Simulation summary

Task: estimate the r2SCAN with a full core hole result for an O atom (neighbours Zn at 1.94 Å (which has 4 O), In at 2.05 Å (5 O), In at 2.06 Å (5 O)) in amorphous InGaZnO4 (cooled at 270 K/ps) (defect-free, quenched sample 2, 1 eV broadening, energy scale calibrated to ZnO's measured peak) (remark: such values missed their lab check; a learned potential made the glass).
Answer: O K-edge absorption onset at a cross section of 0.25 Mb 531.09 eV, absorption-weighted mean photon energy ⟨E⟩ at the O K edge from 528 to 548 eV 538.65 eV, O K-edge NEXAFS peak position (1st of 4) 533.1 eV, O K-edge photoabsorption peak location (no. 2 of 4) 536.3 eV, position of the 3rd of 4 oxygen K-edge X-ray absorption peaks 544.9 eV and 4th peak energy in O K-XANES (of 4 peaks) 547.0 eV